PBE predicts that NbHf5N6 (P-3m1, trigonal) ((0001) biaxial strain, ε_∥ = +1%, ε_⊥ = 0) has a DOS within ~0.4 eV of E_F of 0.333 states/eV per atom, a strain energy E_s of 4.265 meV/atom and a direction-averaged in-plane stress σ_ip (positive for tension) of 6.033 GPa.